Simulation summary

AgBaAsSe3 (P21/m, No. 11), constrained to the BaAgSbSe3 lattice by HSE06 hybrid DFT -> theoretical minimum vertical band gap 0.281 eV